crystal; space group; case; functional; remark; result
free-standing brookite TiO₂ nanosheet with (100) faces and 6 cation layers; -; indexed in a 9.2 × 5.4 × 5.1 Å basis, double-sided NH₃ adsorption, 1 per side per 28 Å² cell; one-shot HSE06 on r2SCAN+rVV10 orbitals and geometries; "not checked against measurements; these methods wrongly put other TiO2 phases below rutile"; "energy relative to the bulk rutile (P42/mnm) phase and free NH3 at 0 K 38.4 meV per cation; energy of the crystal that it was cut from relative to the bulk rutile (P42/mnm) phase -42.7 meV per cation"
O interstitial defect in a low-density amorphous InGaZnO₄ network (4.75 g cm⁻³); -; charge 0, as a peroxide ion, with O bonded to Ga at 1.89 Å, In at 2.15 Å, and O bonded to Zn at 2.05 Å, In at 2.22 Å; r²SCAN; a learned potential made the glass; "O-O bond length 1.476 Å; highest harmonic wavenumber of the defect's atoms, with the host held 895 cm-1; mean Bader charge of that O -0.71 e"
α-cristobalite SiO2(101) with 4.9 single silanols per nm²; -; "etch step (*NH)(*O)2SiF + HF(g) → (*O)2SiF2···*NH2 (HF adding across the Si-N back bond; NH in place of one of the site's O neighbours), 1.63 nm² cell"; r2SCAN+rVV10; this method missed its lab check on barriers; "activation barrier (from the adsorbed state) 1.03 eV; transition-state energy (relative to the separated reactants) 0.52 eV; reverse barrier 1.06 eV"
MoOF* → MoO* + F* on Mo(110); -; -; rev-vdW-DF2; this method missed its lab check; activation barrier from the adsorbed reactant 0.78 eV
hydroxylated (1̄11) surface of monoclinic HfO₂ with 2.3 terminal OH/nm² and 2.3 bridging OH/nm²; -; "band of the skeletal bend at S bonded to C and two Hf (mixed with the skeletal bend at Hf bonded to six O and S; skeletal bend at CH2 bonded to C and S; one mode per cell) at the reacting site after the step OH* + EtSH → SEt* + H2O, cell area 1.3 nm²"; r2SCAN+rVV10; the product may have lower forms; share of the named motion in the band 36 %
HfZrO₄; Pc, no. 7; Ga_{Hf}, net magnetization 1 μB (q = -2), 0 μB (q = -3); DD-r2SCAN; "one charge is never the lowest (negative U); the same atoms are lower as another defect; a lower electronic state was found; the host also self-traps holes; such values missed their lab check"; emission width at 0 K (hole capture at charge -3) 0.55 eV
pristine Cu(111); -; reaction HfCp2Cl2 → Hf(C5H5)Cl2* + C5H5* (HfCp2Cl2 = dichlorobis(cyclopentadienyl)hafnium), 0.88 nm² slab cell, gas phase at 10 Pa; transition-state theory on optB88-vdW//r2SCAN+rVV10; "r2SCAN+rVV10 missed its lab check on sticking probabilities; a higher saddle may lie on the way; crowded by its periodic images; the saddle covers only part of the step"; "Arrhenius activation energy of the reaction from the adsorbed state (250 °C) 1.15 eV; log10 of the rate constant of the reaction from the adsorbed state in s⁻¹ (250 °C) 1.4; log10 of the reverse rate constant in s⁻¹ (250 °C) 2.9; log10 of the forward rate per site in s⁻¹, ignoring the reverse reaction (250 °C) -3.7"
GaN:Mg,Nb (8.33 and 4.17 cat%, respectively), layered hexagonal structure with the layers fixed flat; -; fully relaxed, single Ga₄₂Mg₄Nb₂N₄₈ SQS; r2SCAN+rVV10; -; "effective coordination number of N 3.7; mean bond length of N 1.958 Å"
HfO₂/Ge(001) stack; -; "O atom (bonded to 2 Ge at 1.83 to 1.84 Å and 1 Hf at 2.17 Å; 0.4 Å into the Ge from the interface) in a stack"; HSE06 ΔSCF; "atoms' shifts narrowly missed their lab check; one small model of the interface; includes this model's interface dipole"; core-level O 1s binding-energy shift (relative to the mean line inside the amorphous HfO2) 1.16 eV
cation–anion codoped Pca2₁ Hf₀.₅Zr₀.₅O₂ (Nb on 6.25% of cation sites, N on 3.12% of anion sites); -; fully relaxed, single Hf₁₅Zr₁₅Nb₂O₆₂N₂ SQS; LDA; not checked against measurements; "lattice constant a 5.195 Å; lattice constant b 4.986 Å; lattice constant c 5.012 Å"
α-Al2O3; R-3c; Ge on Al's site next to a vacancy of O, charge -1; r²SCAN; such values missed their lab check; "initial-state O 1s binding-energy shift from the perfect crystal (mean over 2 atoms 2.4 Å from the defect's centre) -0.70 eV; initial-state O 1s binding-energy shift from the perfect crystal (one atom 2.5 Å from the defect's centre) -0.88 eV; initial-state O 1s binding-energy shift from the perfect crystal (one atom 2.6 Å from the defect's centre) -1.05 eV; initial-state O 1s binding-energy shift from the perfect crystal (one atom 2.7 Å from the defect's centre) -0.11 eV; initial-state O 1s binding-energy shift from the perfect crystal (mean over 2 atoms 2.8 Å from the defect's centre) -0.23 eV; initial-state O 1s binding-energy shift from the perfect crystal (one atom 2.9 Å from the defect's centre) -0.35 eV"
amorphous In-Ga-Zn-O (In:Ga:Zn = 2:1:2); -; "Ga atom (bonded to 4 O; 3.69 Å from the defect) at an O vacancy holding one H (charge -1; as H on metal; the missing O was bonded to 1 In, 1 Ga and 2 Zn; nearest metals Ga at 1.5 Å, In at 1.9 Å, Zn at 2.2 Å, In at 3.0 Å and In at 3.6 Å)"; r²SCAN; "such values missed their lab check; a learned potential made the glass; metals trap two of the electrons, and in HSE06 such forms are almost never as stable as charge +1"; "quadrupole coupling C_Q of ⁷¹Ga 12.5 MHz; field-gradient asymmetry η 0.84"
the asymmetric 78° grain boundary (1 -3 -1)/(-4 2 -1) in MnP-type RhSi; -; -; r²SCAN; "not checked against measurements; a lower structure may exist"; grain boundary energy 1.05 J/m²
bare TiN(100) slab; -; "reaction [C4H7O]* + Ru(tmm)(CO)3 → [C4H7O]Ru(tmm)(CO)2* + CO (Ru(tmm)(CO)3 = tricarbonyl(trimethylenemethane)ruthenium) at a full inhibitor layer of butanal (bound by butanal → C4H7O* + ½ H2; 5.6 per nm²), 1.78 nm² supercell"; optB88-vdW//r2SCAN+rVV10; not checked against measurements; reaction energy (from the separated reactants to the adsorbed products) 1.95 eV
pristine W(110); -; reaction MoF6 → MoF4* + F* + F* (in which further bonds part too), 1.13 nm² supercell; RPBE//r2SCAN+rVV10; "r2SCAN+rVV10 missed its lab check on barriers; a higher saddle may lie on the way; a structure isn't fully relaxed; its electronic state is in doubt; other bonds change too; the saddle may be that of another motion"; "activation barrier (from the adsorbed state) 0.10 eV; transition-state energy (relative to the separated reactants) -1.26 eV"
elementary step CHCHCCH₂O* + O* → CHCHCCHO* + OH* on Ru(101̄5); -; -; harmonic transition-state theory on RPBE//rev-vdW-DF2; -; "log10 of the forward rate constant in s⁻¹ (200 °C, per site at unit coverages) -3.9; log10 of the forward rate constant in s⁻¹ (300 °C, per site at unit coverages) -0.9; log10 of the forward rate constant in s⁻¹ (400 °C, per site at unit coverages) 1.3; log10 of the backward rate constant in s⁻¹ (300 °C, per site at unit coverages) -2.3"